First-principles data

We ran MS1 on Ge2SeTe (Pmc21) and found that its electron band mass is 0.24 m₀. When an Au-for-Pt substitution in Ni2PtMo (No. 62) (1 in 8) is calculated with r²SCAN+SOC, the density of states within about 0.4 eV of the Fermi energy is 0.746 states/eV per atom. When the (100) Au5Hf surface (No. 12) (13.2 Å film) is calculated with HSE12s (remark: doubtful: it includes the strain energy of another functional's geometry), the E_surf is 1.11 J/m2. We ran DFT-PBEsol on NbVCrCo (I4/mmm) and found that its cell volume per atom is 12.9 Å^3/atom. When a neutral vacant Ni site in NiCo2Ta (No. 123) (32-atom cell) is calculated with PBEsol+DMFT, the highest long-lived on-site d-electron moment in the paramagnetic (PM) phase is 0.269 μB and the maximum equal-time d-shell moment is 1.439 μB. When Ti3Mo2Si3C8 (P3m1) is calculated with r²SCAN+SOC, the density of states within about 0.4 eV of the Fermi energy is 0.321 states/eV per atom. We ran DFT (LDA) on a (110) film of LiCl (about 12 Å thick, with Na for the outermost Li) and found that its theoretical bandgap is 3.20 eV. We ran DFT (LDA) on Ti3Br2Cl4 (No. 1) (remark: doubtful: it includes the strain energy of another functional's geometry) and found that its E_mix (ref. TiCl2 and TiBr2, both R3m) is 2.873 meV per atom. We ran DFT-PBEsol on the (110) CrInCs2I6 surface (No. 225) (12.5 Å film) (remark: not the ground state) and found that its theoretical bandgap is 0.40 eV. We ran DFT-PBEsol on a neutral Pt vacancy in CoPtNiSi3 (R3m) (24-atom cell) and found that its density of states within about 0.4 eV of the Fermi energy is 0.515 states/eV per atom. When a (001) film of cerium(III) sulfide (Ce2S3) (about 8 Å thick, with Te for the outermost S) is calculated with DFT-PBEsol, the density of states within about 0.2 eV of the Fermi energy is 2.933 states/eV per atom, the spin polarisation of the electronic states near the Fermi level is 90.45 % and the largest atomic spin magnetic moment is 0.857 μB. When Pb substituting for In (site 3 of 6) in In3N2P (P3m1) (1 in 18) is calculated with DFT-r2SCAN, the density of states within about 0.4 eV of the Fermi energy is 0.096 states/eV per atom.